Q: What does rev-vdW-DF2 give for Sn2In3RhSc3(10-10) surface [P-62m] (thickness t = 12.7 Å) (remark: doubtful: it includes the strain energy of another functional's geometry)?
A: The E_surf is 0.84 J m⁻².